According to r²SCAN + T-matrix and Boltzmann transport, Fe on the Si site (Fe_Si) in zinc blende silicon carbide (q = +1, 1 unpaired spin, without phonon-carrier scattering) (remark: this method missed its lab check on dopants that give free carriers; the defect's scattering is probably a little low; leaves out scattering by the defect's spin or reorientation; may not be converged in the phonon mesh) has a lattice thermal conductivity (LTC) with 1 × 10^17 defects/cm^3 at room temperature of 504 W m-1 K-1, a κ_lat(300 K) at a defect concentration of 1×10¹⁸ cm⁻³ of 494 W m-1 K-1, a κ_lat(300 K) at a defect concentration of 1×10¹⁹ cm⁻³ of 431 W m-1 K-1, a lattice thermal conductivity κ_L (300 K, 1e20 defects/cm³) of 272 W m-1 K-1 and a phonon thermal conductivity at room temperature and a defect density of 1 × 10²¹ cm⁻³ of 131 W m-1 K-1.